First-principles data

With DFT (r2SCAN), we obtain for NbSi2 (P6222) (C40 structure, in shear on (0001) along [01-10], other stresses relaxed) a shear modulus (at small strain) of 146 GPa. Calculations on vacancy-mediated Pd diffusion in AlV2C (#194) (on Al's site, paired with a vacancy of Al) with DFT (r2SCAN) (remark: this method missed its lab check) yield an activation energy of diffusion at a fixed vacancy concentration of 1.02 eV. Calculations on an O atom (bonded to 1 Ga and 2 Zn; 1.96 Å from the defect) at an O vacancy (charge +2; the missing O was bonded to 2 Ga and 1 Zn; nearest metals Ga at 1.9 Å, Ga at 2.0 Å, Zn at 2.0 Å, Zn at 3.2 Å and Ga at 3.3 Å) in amorphous Ga-Zn oxide (Ga:Zn = 2:1) with DFT (r2SCAN) (remark: not checked against measurements; a learned potential made the glass; includes a lasting rearrangement of the glass; without the cell's charged background, about 0.2 eV higher per unit of positive charge; with the core hole its sign may differ) yield an initial-state O 1s binding-energy shift (relative to its element's mean in the defect-free film) of -0.28 eV and an initial-state O 1s binding-energy shift (relative to the same atom without the defect) of 0.54 eV. With DFT (r2SCAN), we obtain for an O atom (bonded to 2 In and 1 Ga; 2.93 Å from the defect) at an O vacancy holding one H (charge -1; as H on metal; the missing O was bonded to 1 In, 1 Ga and 1 Zn; nearest metals In at 1.7 Å, Ga at 1.8 Å, Ga at 2.7 Å, Ga at 3.1 Å and In at 3.7 Å) in a-In–Ga–Zn–O with cation ratio In:Ga:Zn = 3:2:1 (remark: not checked against measurements; a learned potential made the glass; metals trap two of the electrons, and in HSE06 such forms are almost never as stable as charge +1; includes a lasting rearrangement of the glass; without the cell's charged background, about 0.2 eV higher per unit of positive charge; with the core hole its sign may differ) an initial-state O 1s binding-energy shift (relative to its element's mean in the defect-free film) of -0.38 eV and an initial-state O 1s binding-energy shift (relative to the same atom without the defect) of -0.20 eV. Calculations on the gas-phase dissociation W(CO)5(NCMe)⁻ (in loosely held pieces) → W(CO)4(NCMe)⁻ + CO (NCMe: acetonitrile) with ωB97M-V//ωB97X-D3(BJ) (remark: not checked against measurements; the ion may have a lower form) yield a dissociation energy at 0 K of 1.22 eV. Calculations on a Ga atom (bonded to 4 O; 3.78 Å from the defect) at an O vacancy with one H 2.6 Å away (charge -1; as H on metal; the missing O was bonded to 3 In and 1 Ga; the metals nearest to the vacant site are In at 1.7 Å, Ga at 2.2 Å, In at 2.2 Å, Ga at 2.5 Å and Ga at 3.5 Å) in amorphous In-Ga mixed oxide with a molar In-to-Ga ratio of 2:1 with DFT (r2SCAN) (remark: not checked against measurements; a learned potential made the glass; metals trap two of the electrons, and in HSE06 such forms are almost never as stable as charge +1; without the cell's charged background, about 0.2 eV higher per unit of positive charge; with the core hole its sign may differ) yield an initial-state Ga 1s binding-energy shift (relative to its element's mean in the defect-free film) of 0.00 eV and an initial-state Ga 1s binding-energy shift (relative to the same atom without the defect) of -0.31 eV. With DFT (r2SCAN), we obtain for a Zn atom (bonded to 3 O; 3.65 Å from the defect) at an O vacancy holding one H (charge -1; as H on metal; the missing O was bonded to 2 In and 2 Zn; nearest metals Zn at 1.8 Å, Zn at 1.9 Å, In at 2.1 Å, In at 2.6 Å and Zn at 3.7 Å) in amorphous In-Ga-Zn oxide (In:Ga:Zn = 3:1:1) (remark: not checked against measurements; a learned potential made the glass; it may ionize in a larger cell; metals trap two of the electrons, and in HSE06 such forms are almost never as stable as charge +1; without the cell's charged background, about 0.2 eV higher per unit of positive charge; with the core hole its sign may differ) an initial-state Zn 1s binding-energy shift (relative to its element's mean in the defect-free film) of 0.62 eV and an initial-state Zn 1s binding-energy shift (relative to the same atom without the defect) of -0.34 eV. With DFT (r2SCAN), we obtain for an O atom (bonded to 3 Ga; 3.03 Å from the defect) at interstitial H (charge -1; as a hydroxyl; nearest metals Ga at 2.4 Å, Ga at 2.4 Å, Ga at 2.9 Å, Ga at 3.3 Å and Ga at 3.4 Å) in amorphous Ga2O3 (remark: not checked against measurements; a learned potential made the glass; metals trap two of the electrons; includes a lasting rearrangement of the glass; without the cell's charged background, about 0.2 eV higher per unit of positive charge; with the core hole its sign may differ) an initial-state O 1s binding-energy shift (relative to its element's mean in the defect-free film) of 1.02 eV and an initial-state O 1s binding-energy shift (relative to the same atom without the defect) of 0.56 eV. With rev-vdW-DF2, we obtain for the N adatom on Cu(100) (the most weakly bound atom of an adsorbed layer of 5.1 N atoms/nm² (3 per cell), with the others left on the surface, most stable site) (remark: metastable, as a structure with two adatoms bonded lies lower) a largest displacement of a host atom (in the cell, from all its N atoms together) of 0.35 Å and a strain energy of the host lattice (in the cell, from all its N atoms together) of 0.59 eV. Calculations on a Zr adatom on bare MgO(100) with r2SCAN+rVV10 (remark: functionals disagree on its spin) yield a distance to the nearest O atom (at its lowest site) of 1.95 Å, a height above the clean surface's outermost atom (at its lowest site) of 2.24 Å, a Bader charge (at its lowest site) of 0.00 e and a magnitude of its Hirshfeld spin moment (at its lowest site) of 0.00 μB. Calculations on a near-interface V_O–H defect in the m-HfO2(001)/a-SiO2 stack (2.0 Å into the amorphous SiO2 from interface 1) with DFT (r2SCAN) (remark: one site in one model; the passivant doesn't stay bonded at the defect; includes a wider rearrangement of the stack; the same calculation in HSE06 missed its lab check) yield a transition level above valence band of monoclinic HfO2 (+3/+1) of 1.96 eV. With r2SCAN+rVV10 on rev-vdW-DF2 geometries, we obtain for an ordered monolayer of the carboxylic acid C19H38O2 (R-COOH → RCOO* + ½ H2, R = octadecyl) on clean Al(111) single-crystal surface (3.63 molecules per nm², 1 per cell) (remark: not checked against measurements; a thicker slab binds a little more weakly) a reaction energy per molecule (from the uncoated surface and the gas, negative if favourable) of -3.17 eV.